According to GGA-PBE, γ′-Fe4N [Pm-3m] has a net moment of 1.99 μB per atom. In the lab, Fe4N (Pm-3m) shows a saturation moment per atom of 1.8 μB.
At the r2SCAN+rVV10, for the best-conducting or the mean polarisation level, InTaSe2 [P-6m2] shows an energy of the lowest plasmon for the best-conducting or the mean polarisation of 8.78 eV.
At the PET-MAD, in a cluster expansion on structures that the potential relaxed and DFT didn't level, rock-salt PbTe (remark: or higher) shows a disordering temperature by a learned potential's cluster expansion of 4000 K and a temperature of full disorder by a learned potential's cluster expansion of 4000 K.
According to HSE06, Ga2BAs2O8(AsO4) [I-4] has an energy of formation of -1.61 eV per atom.
At the r2SCAN+rVV10 level, LuBi2O4Cl [P4/mmm] shows a density of 8.92 g/cm³, an energy above competing phases of -66 meV/atom and a cohesive energy of 5.08 eV/atom.
According to DD-r2SCANH with spin-orbit coupling, RbPH2 [P21/m] has an excess of the least direct gap over the band gap by DD-r2SCANH of 0.00 eV.
At the PBEsol, from the Fermi surface level, Zr4P3Te2 [R-3m] shows a mean plasma frequency of 3.33 eV.
At the phonons alone in r2SCAN, at 300 K level, CaYNiH5 [I4mm] shows a mean free path of electrons at 300 K in r2SCAN of 19.2 nm.
At the rev-vdW-DF2 level, SnGeF4 [P21] shows an energy of formation of -2.26 eV per atom.
At the r²SCAN level, LiTaB4 [P6/mmm] shows a volume of 9.2 Å³ per atom.
At the r2SCAN+rVV10 level, Hf3ZrHg5 [I4mm] shows an energy of formation of -0.15 eV per atom.
According to r²SCAN, BaCuTeF [P4/nmm] has an energy of formation of -2.14 eV per atom.